Crystal; Symmetry; Method; Electron effective mass at 3° from the b axis [m_e]; me* at 3° from a [m_e]
PbMoO3(SeO3); P-1; DFT (r2SCAN); 0.75; 1.4